Computed values

At the DD-PBE0 on HSE06 geometries level, the Ga_Si-Ga_Si complex in 4H-silicon carbide (4H polytype, charge -1, spin 1/2, on the hexagonal site of Si and the hexagonal site of Si, about Cs symmetry, nucleus: C with 4 Si at 1.88 to 1.89 Å, 6.15 Å from the atom with the most spin, mean of 2 alike) shows an isotropic HFCC for ¹³C of 4.29 MHz, a dipolar ¹³C hyperfine coupling constant T (A∥ = a_iso + 2T) of 2.56 MHz and an atomic spin population (Voronoi partitioning) of 0.023 electrons.
At the PBEsol on HSE06 geometries level, the Be_C-N_C complex in carbon (C) (space group Fd-3m) (charge 0, spin 1/2, about Cs symmetry, nucleus: C with 3 C at 1.49 to 1.51 Å and 1 Be at 1.77 Å, with the most spin) shows an isotropic HFCC for ¹³C of 52.9 MHz, a dipolar ¹³C hyperfine coupling constant T (A∥ = a_iso + 2T) of 32.3 MHz and an atomic spin population (Voronoi partitioning) of 0.265 electrons.